Computed values

Crystal & Space group & Theory & Incompressibility [GPa] \\
\hline
Nb4W2RhCu & R-3m & SevenNet-0 (machine-learned potential) & 200 \\